Simulation summary

DFT (PBEsol) gives monoclinic terbium disulfide (P21/c) an energy to lift an f electron into the empty bands, in the Hubbard-I limit of 3.9 eV. DFT (PBEsol) predicts that trigonal Eu2O2S (P-3m1) has an energy to lift an f electron into the empty bands, in the Hubbard-I limit of 7.8 eV. DFT (PBEsol) gives tetragonal LaYbAlO4 (lanthanum ytterbium aluminum oxide) (I4mm) an energy to lift an f electron into the empty bands, in the Hubbard-I limit of 2.0 eV. DFT (PBEsol) predicts that orthorhombic RbYbI3 (rubidium ytterbium iodide) (Pnma) has an energy to lift an f electron into the empty bands, in the Hubbard-I limit of 2.3 eV. DFT (PBEsol) gives zircon-type europium(III) arsenate an energy to lift an f electron into the empty bands, in the Hubbard-I limit of 8.9 eV. DFT (PBEsol) predicts that cubic Sm3BiN (samarium bismuth nitride) (Pm-3m) has an energy to lift an f electron into the empty bands, in the Hubbard-I limit of 5.4 eV. DFT (PBEsol) predicts that trigonal intermetallic K4Li2Pr4Bi5 (P-3m1) has an energy to lift an f electron into the empty bands, in the Hubbard-I limit of 4.4 eV. DFT (PBEsol) gives trigonal Ce2O2(CN2) (P-3m1) an energy to lift an f electron into the empty bands, in the Hubbard-I limit of 3.0 eV. DFT (PBEsol) predicts that CeOCl (P4/nmm) has an energy to lift an f electron into the empty bands, in the Hubbard-I limit of 3.7 eV. DFT (PBEsol) gives orthorhombic intermetallic YbNiAl2 (Cmcm) an energy to lift an f electron into the empty bands, in the Hubbard-I limit of 5.9 eV. DFT (PBEsol) predicts that monoclinic EuWO4Cl (C2/m) has an energy to lift an f electron into the empty bands, in the Hubbard-I limit of 8.5 eV. DFT (PBEsol) gives PbFCl-type EuOCl (P4/nmm) an energy to lift an f electron into the empty bands, in the Hubbard-I limit of 8.5 eV.